Calculated properties

1. La₃Cu₄Si₄ (space group Immm, #71): DFT-r2SCAN stiffness matrix element C11 193 GPa, stiffness matrix element C12 46.3 GPa, stiffness matrix element C13 64.7 GPa, stiffness matrix element C22 161 GPa, stiffness matrix element C23 64.1 GPa, stiffness matrix element C33 172 GPa
2. ZnNbF6 (space group P-1): DFT-r2SCAN stiffness matrix element C45 -4.3 GPa, stiffness matrix element C46 8.9 GPa, stiffness matrix element C56 -16.5 GPa
3. Ca2PdAu3 (space group Pmm2): DFT-r2SCAN stiffness matrix element C44 10.4 GPa, stiffness matrix element C55 18.3 GPa, stiffness matrix element C66 20.9 GPa
4. La₃Ga₅HfO₁₄ (space group P321, #150): DFT-r2SCAN stiffness matrix element C11 185 GPa, stiffness matrix element C12 102 GPa, stiffness matrix element C13 101 GPa, stiffness matrix element C33 256 GPa, stiffness matrix element C44 50.8 GPa, stiffness matrix element C14 -7.5 GPa